formula	symmetry	case	functional	remark	result
Au2Ni4Sn7	C2/m	-	r2SCAN meta-GGA	-	electronic DOS in a window of about ±0.4 eV centered on the Fermi energy 0.353 states/eV per atom
ordered Ba0.5Sr0.5Ir	Pmc21	-	LAK	-	electronic DOS in a window of about ±0.4 eV centered on the Fermi energy 0.483 states/eV per atom
1T-titanium diselenide	-	-	HISS	-	electronic DOS in a window of about ±0.4 eV centered on the Fermi energy 0.081 states/eV per atom
AuSbTe2	Cmmm	neutral Sb antisite on the Te site, supercell size: 32 atoms	MVS	-	electronic DOS in a window of about ±0.4 eV centered on the Fermi energy 0.403 states/eV per atom
AlSnV6	Pm-3	Al-site Cd, on 1 of 4 sublattice sites	rMS-RPBEl	-	electronic DOS in a window of about ±0.4 eV centered on the Fermi energy 1.306 states/eV per atom
CSi7	Cm	-	MS-B86bl	-	electronic DOS in a window of about ±0.4 eV centered on the Fermi energy 0.060 states/eV per atom
Heusler-type trimanganese silicide	-	neutral Si vacancy, supercell size: 32 atoms	optB88-vdW	-	electronic DOS in a window of about ±0.4 eV centered on the Fermi energy 1.010 states/eV per atom; spin polarisation of the electronic states near the Fermi level 24.83 %; total spin magnetic moment of the cell 25.78 μ_B; largest atomic spin magnetic moment 2.017 μ_B
scandium monosilicide	Pnma	Si-site Ga, on 1 of 16 sublattice sites	AM05	-	electronic DOS in a window of about ±0.4 eV centered on the Fermi energy 0.537 states/eV per atom
Fe3In	P63/mmc	neutral In vacancy, supercell size: 24 atoms	DFT (PBEsol)	-	electronic DOS in a window of about ±0.4 eV centered on the Fermi energy 0.768 states/eV per atom; spin polarisation of the electronic states near the Fermi level -25.72 %; total spin magnetic moment of the cell 42.15 μ_B; largest atomic spin magnetic moment 2.421 μ_B
GaPd14V	P4/mmm	-	r2SCAN+D3(BJ)-ATM	-	electronic DOS in a window of about ±0.4 eV centered on the Fermi energy 1.049 states/eV per atom
Al3CoCuHf3Pd	P-6	-	v2-sregTM	doubtful: the average over energy may be far from the value at the Fermi level itself, and can even change the other way	electronic DOS in a window of about ±0.4 eV centered on the Fermi energy 0.427 states/eV per atom
CuPd9Zr2	P4/mmm	neutral Cu antisite on the Pd site (site 2 of 4), supercell size: 24 atoms	DFT-LDA	-	electronic DOS in a window of about ±0.4 eV centered on the Fermi energy 0.539 states/eV per atom